Calculated properties

Ni₂AuSn₄ (space group R-3m, #166), (10-11) facet, 10.9 Å film by r2SCAN+rVV10 → work function 4.51 eV
Nb₂MoGa₂ (space group P4/mbm, #127), (101) facet, 7.8 Å film by HISS → work function 4.02 eV